Calculated properties

When SnW₂NbSi₅ (Cm) is calculated with DFT-PBEsol, the formation energy is -0.32 eV per atom.

When a sheet of NiSb2Te4 (+2% biaxial strain in its plane) is calculated with DFT-PBE, the mean distance to the nearest neighbour is 2.885 Å, the height between the outermost atoms is 10.29 Å, the shortest distance from Sb to its first shell of neighbours is 2.990 Å and the longest distance from Sb to its first shell of neighbours is 3.214 Å.

We ran AM05 on RuTiSr₂O₆ (I4/m) and found that its magnetic moment is 0.17 μB per atom.

We ran DFT-PBEsol on VTi₂ZrSi₄ (Pmmm) and found that its density of states within about 0.2 eV of the Fermi level is 0.570 states/eV per atom.

We ran SevenNet-l3i5 (machine-learned potential) on TiHfSbP (P6₃mc) and found that its volume is 19.5 Å³ per atom.

We ran PET-OMat-S (machine-learned potential) on ScTaMn4 (P-6m2) and found that its bulk modulus is 168 GPa.

We ran DFT-PBEsol on stishovite (SiO₂) (+2.4% uniaxial strain along [110], other dimensions held) and found that its static dielectric constant is 12.4. When unstrained SiO2 (amorphous, fused quartz) is measured, the static permittivity is 3.78 (at 1 kHz).

We ran rev-vdW-DF2 on PbSiCSn (R3m) (at 4.5 GPa) and found that its calculated band gap is 0.00 eV.